First-principles data

* K₄Na₂PBi in P6̄m2: PET-MAD-S 1.6 (machine-learned potential) lowest zone-center optical phonon frequency (negative if imaginary) 49.93 cm-1
* Cu₂SnSiP₄ in I4̄: PET-OMAD-S (machine-learned potential) lowest zone-center optical phonon frequency (negative if imaginary) 87.53 cm-1
* Ca₂PdAu₃Al₂ in P3m1: MACE-MPA-0 (machine-learned potential) lowest zone-center optical phonon frequency (negative if imaginary) 42.01 cm-1
* TiPtSi₂ in Pmmm: DFT (PBEsol) lowest zone-center optical phonon frequency (negative if imaginary) 56.89 cm-1
* K₂In₂S₃Te in C2: PET-OMat-S (machine-learned potential) lowest zone-center optical phonon frequency (negative if imaginary) 44.54 cm-1
* B₆PBi₃Sb₂ in P3m1: DFT (PBEsol) lowest zone-center optical phonon frequency (negative if imaginary) 44.84 cm-1
* VPd2Au in P4/mmm: SevenNet-0 (machine-learned potential) lowest zone-center optical phonon frequency (negative if imaginary) 73.52 cm-1
* Fe₅CoNi in R3m: MEAM (force field) lowest zone-center optical phonon frequency (negative if imaginary) 49.46 cm-1
* BaSrTi₂O₆ (BST50) in Pmm2: DFT (PBEsol) lowest zone-center optical phonon frequency (negative if imaginary) 22.94 cm-1
* Sc₂ZnSnN₄ in Pm: PET-OMAD-S (machine-learned potential) lowest zone-center optical phonon frequency (negative if imaginary) 100.2 cm-1
* HgZn₄SeTe₄ in Cm: Stillinger-Weber (force field) lowest zone-center optical phonon frequency (negative if imaginary) 41.60 cm-1
* FePt₂Cd in P4/mmm: PET-OMat-S (machine-learned potential) lowest zone-center optical phonon frequency (negative if imaginary) 76.43 cm-1
* CaCo2Pb2 in I4/mmm: DFT (PBEsol) lowest zone-center optical phonon frequency (negative if imaginary) 48.52 cm-1
* TiMnCoGa in F-43m: DFT-LDA lowest zone-center optical phonon frequency (negative if imaginary) 229.6 cm-1
* Sb₂TeO₆ in Aea2: MACE-MPA-0+D3(BJ) (machine-learned potential) lowest zone-center optical phonon frequency (negative if imaginary) -61.46 cm-1
* Pt₂RhAl₃ in P4/mmm: DFT (PBEsol) lowest zone-center optical phonon frequency (negative if imaginary) 52.97 cm-1